Computed values

1. Au$_{3}$InO$_{6}$ (R$\bar{3}$m), temperature: 900, bands: hse06, carriers: electrons, doping: 19: phonons at Γ and the response to a field (r2SCAN) AMSET input static dielectric constant ε$_{0}$ 7.5, polar phonon effective energy ħω_eff 33 meV
2. CdNaSb (Pnma), temperature: 300: Boltzmann equation in PET-MAD, on a structure that the potential relaxed and DFT didn't average lattice thermal conductivity at 300 K from the Boltzmann transport equation with a machine-learned potential 0.98 W/(m·K), largest eigenvalue of the κ$_{l}$ tensor at 300 K (MLIP + BTE) 1.23 W/(m·K), lattice contribution to the thermal conductivity at 300 K, minimized over direction (Boltzmann equation, ML interatomic potential) 0.70 W/(m·K), ratio of maximum to minimum directional lattice thermal conductivity at 300 K from the Boltzmann transport equation with a machine learning interatomic potential 1.74, MLIP-BTE average κ$_{lat}$ at 300 K with no isotope scattering 0.98 W/(m·K), MLIP-predicted mean relative line width of the phonon modes at 300 K from the Peierls-Boltzmann equation 4.80 %
3. Hg2Ta2O7 (Fd-3m): r2SCANh computed direct gap E$_{g}$^dir 2.46 eV, computed E$_{gap}$ with SO coupling 1.78 eV, density ρ 10.18 g/cc, energy relative to competing phases -24 meV atom⁻¹ [observed: band gap = 1.8 eV (n-type electrode)]
4. HfPo2Te3 (Cmcm): vdW-DF3-opt2 formation enthalpy -0.37 eV per atom
5. zinc gallate spinel: HISS computed HISS band gap 5.47 eV, computed smallest vertical gap relative to the band gap E$_{g}$, both from HISS 0.23 eV
6. B$_{6}$MoScW (P3m1): r²SCAN density ρ 7.71 g/cc, energy relative to competing phases 45 meV atom⁻¹, cohesive energy (E$_{coh}$) 6.68 eV per atom, density of states at the Fermi energy 0.23 per eV per atom
7. ClGaS (Pnnm): HSE06+D3 computed E$_{gap}$ 4.37 eV
8. Bi$_{2}$Sr$_{4}$Te (I$\bar{4}$2d), (100) facet, another cut: r2SCAN+rVV10 surface energy σ 0.65 J/m2